Calculations on ZrTi3Zn4 in P4mm with PET-MAD-S 1.6 (machine-learned potential) yield an arithmetic mean of the Voigt and Reuss shear moduli of 48.34 GPa, an E_Hill of 123.3 GPa, a C11 of 142.5 GPa, a C12 of 52.61 GPa, a C13 of 75.23 GPa and a C33 of 132.8 GPa.

Calculations on cubic LiAlC in F-43m with SCAN yield a formation energy of -0.21 eV/atom.

With MACE-MPA-0 (machine-learned potential), we obtain for FeB-type hafnium monosilicide (biaxially strained by +0.5% in the (100) plane) a strain energy of 0.795 meV/atom and an avg. in-plane stress (+ = tension) of 1.480 GPa.

Calculations on Ba3LaO4 in C2/m (-1.5% biaxial strain in the (001) plane) with SevenNet-0 (machine-learned potential) yield a mean atomic volume of 20.7 A^3/atom.

Calculations on NbRuZn in P63/mmc with HISS+SOC yield a mean atomic volume of 14.8 A^3/atom.

With MACE-MPA-0 (machine-learned potential), we obtain for RbMgSbI6 in P312 a mean atomic volume of 48.6 A^3/atom.

Calculations on monoclinic CsNaK2I4 in P2/m with r2SCAN yield a frequency of the lowest Γ-point optical mode (negative values denote imaginary frequencies) of 24.16 cm-1.

Calculations on NaLa2CsTe4 in P2/m with AM05 yield a frequency of the lowest Γ-point optical mode (negative values denote imaginary frequencies) of 20.49 cm-1.

With PBEsol, we obtain for monoclinic Cu3TaSe2STe in Cm a formation energy of -0.46 eV/atom.

Calculations on tetragonal LaTiRh2Zn in I-4m2 with r2SCAN (remark: without LO-TO splitting) yield an ω_max(Γ) of 252 cm-1.

With TM, we obtain for orthorhombic Ag2FeSiS4 in Fmm2 a total magnetic moment per atom of 0.00 μB per atom.

With PBEsol, we obtain for monoclinic CsAgCdO2 in C2/m a mean atomic volume of 20.1 A^3/atom.

With r2SCAN, we obtain for hexagonal MoAl3 in P63/mmc a density of 4.923 g/cc, an average nearest-neighbor distance ⟨dNN⟩ of 2.758 Å, an a of 5.522 Å, a c lattice constant of 4.519 Å and an average Mo-site bond length (12 nearest neighbors) of 2.764 Å.

Calculations on HfSc3Ni2 in Fmm2 with r2SCAN (remark: without LO-TO splitting) yield an ω_max(Γ) of 222 cm-1.

Calculations on cubic cadmium oxide (CdO) in Pm-3n with HSE06 yield a calculated minimum direct band gap of 1.527 eV. As measured, CdO (Fm-3m) has a smallest direct gap of 2.3 eV (approximate).

Calculations on cubic MgNi2Al in Fm-3m with PET-OMAD-S (machine-learned potential) yield a mean atomic volume of 12.5 A^3/atom.